Computed values

With PBEsol, we obtain for orthorhombic MgZn₂O₃ (Fmmm) (remark: doubtful: it relaxed to a cell whose proportions differ from the given one's by over 8%) a CBM effective mass of 0.23 m0.
Experiment gives Ag2Se (P212121) a density of 8.216 g/cm³ (288 K). Calculations on orthorhombic Ag₂Se (Pnma) with PBEsol yield a unit-cell parameter a of 6.998 angstrom, a lattice parameter b of 4.819 angstrom, a unit-cell parameter c of 6.909 angstrom, a mass density of 8.401 g cm⁻³, a ⟨d_NN⟩ of 2.683 angstrom and a minimum distance between any two atoms of 2.650 angstrom.